Calculations on a Ga atom (bonded to 4 O at 1.82 to 1.91 Å) in amorphous InGaZnO4 (cooled at 3 K/ps) (defect-free, quenched sample 1) with r2SCAN with semicore states (remark: such values missed their lab check; a learned potential made the glass) yield a ⁷¹Ga quadrupolar coupling constant C_Q of 24.5 MHz.